Crystal & Space group & Case & Functional & Remark & Result \\
\hline
monoclinic zirconia & - & defect pair of a Mg-for-Zr substitution and a Nb-for-Zr substitution, in its lowest form at each charge & HSE & the supercell may bias an open shell's anisotropy; not checked against measurements & change in formation energy at a hydrostatic volume change of -1.5% (charge -2, Fermi level at the valence band top) -12 meV; change in formation energy at a hydrostatic volume change of +1.5% (charge -2, Fermi level at the valence band top) 44 meV; change in formation energy at -2% biaxial strain in the (001) plane (charge -2, Fermi level at the valence band top) 79 meV; change in formation energy at +2% biaxial strain in the (001) plane (charge -2, Fermi level at the valence band top) -48 meV; change in formation energy at -1% strain under uniaxial stress along [100] (charge -2, Fermi level at the valence band top) 60 meV; change in formation energy at +1% strain under uniaxial stress along [100] (charge -2, Fermi level at the valence band top) -62 meV \\
m-hafnium oxide & - & defect pair of a Zr-for-Hf substitution and N in an interstitial position, charge +2, spin 1/2, about C1 symmetry, nucleus: O with 1 N at 1.35 Å and 3 Hf at 2.21 to 2.43 Å, 1.35 Å from the atom with the most spin & HSE & - & isotropic ¹⁷O hyperfine coupling a -17.2 MHz; axial ¹⁷O hyperfine coupling b (A∥ = a + 2b) -26.4 MHz; quadrupole coupling eQVzz/h of ¹⁷O -11.5 MHz; field-gradient asymmetry η 0.19; net spin on the atom (in its Voronoi cell) 0.138 electrons; net s spin on the atom (in its PAW sphere) 0.002 electrons \\
amorphous indium gallium zinc oxide with an atomic ratio of In:Ga:Zn = 4:1:1 & - & Ga atom (bonded to 4 O; 3.21 Å from the defect) at an O vacancy (charge 0; the missing O was bonded to 2 In, 1 Ga and 1 Zn; nearest metals Zn at 1.7 Å, Ga at 2.0 Å, In at 2.4 Å, In at 2.6 Å and Ga at 3.2 Å) & LAK on r²SCAN geometries & such values missed their lab check; a learned potential made the glass & quadrupole coupling C_Q of ⁷¹Ga 15.5 MHz \\
acid dissociation [Hf(C2H4NO2)2(OH)2(H2O)] ⇌ [Hf(C2H4NO2)2(OH)3]⁻ + H⁺ in water & - & ligand, in any protonation state: glycinate & PBE0-D3(BJ)/SMD//B3LYP-D4 with 12 explicit outer waters & the same calculation in ωB97M-V/SMD missed its lab check; the method's mean absolute error on like measurements is 2.2 log units & pKa at 25 °C 5.9 \\
amorphous indium gallium zinc oxide with an atomic ratio of In:Ga:Zn = 2:1:2 & - & 28 Zn atoms, defect-free, quenched sample 5 & r²SCAN & such values missed their lab check; a learned potential made the glass & mean size of the quadrupole coupling C_Q of ⁶⁷Zn (over all) 20.8 MHz; mean size of the quadrupole coupling C_Q of ⁶⁷Zn (over the 23 bonded to 4 O) 22.2 MHz; mean size of the quadrupole coupling C_Q of ⁶⁷Zn (over the 5 bonded to 5 O) 14.2 MHz \\
zincite (zinc oxide) & - & Re-for-Zn substitution, charge +3, spin 1, about C3v symmetry, nucleus: O with 4 Zn at 1.93 to 1.99 Å, 3.99 Å from the atom with the most spin, mean of 6 alike & r²SCAN on HSE06 geometries & in a test radical the isotropic part was over 25% off the all-electron value & isotropic ¹⁷O hyperfine coupling a -1.73 MHz; axial ¹⁷O hyperfine coupling b (A∥ = a + 2b) -0.33 MHz \\
aqueous reaction of water with the SiGe model cluster Ge(SiH3)(OH)2-SiH3 that breaks the Ge–Si bond & - & 6 further explicit waters, in pure water, direct path with no adduct & PBE0-D3(BJ)/SMD//B3LYP-D4 & this method missed its lab check & Gibbs energy of the reactant complex relative to the separated reactants (25 °C) 4.8 kJ/mol; Gibbs energy of the first transition state relative to the separated reactants (Ge-O forms, Ge-Si breaks and H transfer, 25 °C) 141.9 kJ/mol; Gibbs energy of the intermediate relative to the separated reactants (with the bond broken and a new group on the center, 25 °C) 129.6 kJ/mol; Gibbs energy of the product complex relative to the separated reactants (25 °C) -2.0 kJ/mol \\
indium gallium oxide (amorphous, 1 In per 2 Ga) & - & O atom (bonded to 1 In and 2 Ga; 3.34 Å from the defect) at an O vacancy holding two H (charge +2; as one H on metal and a hydroxyl; the missing O was bonded to 1 In and 2 Ga; nearest metals Ga at 1.9 Å, In at 2.2 Å, Ga at 2.5 Å, Ga at 2.8 Å and Ga at 3.6 Å) & r²SCAN & such values missed their lab check; a learned potential made the glass; the sign means little, as η is near 1 & quadrupole coupling C_Q of ¹⁷O 5.25 MHz; field-gradient asymmetry η 0.90 \\
otherwise H-covered Si(110) & - & band of the Si-Cl stretch of Cl bonded to Si (one mode per cell) at the reacting site after the step SnCl4(g) → SnCl3* + Cl* (at two bonded surface atoms (bare Si and bare Si)), 1.3 nm² cell & r²SCAN+rVV10 & not checked against measurements; the product may have lower forms & infrared intensity (per cell, field normal to the surface) 6.3 km/mol \\
indium gallium oxide (amorphous, 1 In per 5 Ga) & - & O atom (bonded to 1 In and 2 Ga; to 3 Ga without the defect; 3.14 Å from the defect) at an O vacancy holding one H (charge +1; as H on metal; the missing O was bonded to 1 In and 2 Ga; nearest metals Ga at 1.8 Å, In at 2.3 Å, Ga at 3.0 Å, Ga at 3.6 Å and Ga at 3.7 Å) & LAK on r²SCAN geometries & such values missed their lab check; a learned potential made the glass; includes a lasting rearrangement of the glass; the sign means little, as η is near 1 & quadrupole coupling C_Q of ¹⁷O 4.18 MHz \\
initial complex of Al(CH3)2Cl with SiCl(CH3)3 on the gas-phase ligand-exchange pathway to Al(CH3)Cl2 + Si(CH3)4 & - & singlet & PW6B95-D3(BJ)//ωB97X-D3(BJ) & not checked against measurements & enthalpy at 298 K relative to the separated reactants -48.7 kJ/mol \\
rutile GeO2 & P42/mnm & N on O's site next to a vacancy of O, charge 0, spin 1/2, about C2v symmetry, nucleus: O with 3 Ge at 1.87 to 1.93 Å, 1.87 Å from the atom with the most spin, mean of 4 alike & HSE & this charge is never the stable one & principal ¹⁷O hyperfine value (smallest in size) -37.3 MHz; principal ¹⁷O hyperfine value (middle in size) -37.5 MHz; principal ¹⁷O hyperfine value (largest in size) -54.4 MHz; core-polarization part of the isotropic ¹⁷O hyperfine coupling 3.80 MHz \\
amorphous indium gallium zinc oxide with an atomic ratio of In:Ga:Zn = 10:1:1 & - & O atom (bonded to 4 In at 2.12 to 2.27 Å) (the higher in coupling of 2 such), defect-free, quenched sample 7 & HSE06 on r²SCAN geometries & such values missed their lab check; a learned potential made the glass & quadrupole coupling C_Q of ¹⁷O -2.22 MHz \\
hydroxylated anatase TiO2(001), with 4.7 terminal OH per nm² & - & F atom (bonded to 2 Ti of the surface) of reacted HF (split into F (on Ti) and H (on O)), coverage 0.78 per nm² & r²SCAN ΔSCF on r²SCAN+rVV10 geometries & not checked against measurements; the real surface's full reconstruction is left out; other products may be lower & core-level F 1s binding-energy shift (relative to F bonded to H in gaseous HF) -5.09 eV; initial-state part of the F 1s shift (relative to F bonded to H in gaseous HF) -0.94 eV; final-state (screening) part of the F 1s shift (relative to F bonded to H in gaseous HF) -4.15 eV \\
ligand exchange Sn(N(CH3)2)4 + SiH2Cl2 → Sn(N(CH3)2)3Cl + SiH2ClN(CH3)2 in the gas phase & - & - & r²SCAN-D4//ωB97X-D3(BJ) & not checked against measurements; part of the path wasn't followed, so the barrier may be higher; a lower saddle may exist & activation enthalpy at 298 K (from separated reactants, singlet path) -9.0 kJ/mol \\
amorphous In-Ga oxide (In:Ga = 1:1) & - & O atom (bonded to 1 In and 2 Ga at 1.84 to 2.15 Å), defect-free, quenched sample 7 & HSE06 on r²SCAN geometries & such values missed their lab check; a learned potential made the glass & quadrupole coupling C_Q of ¹⁷O 5.46 MHz \\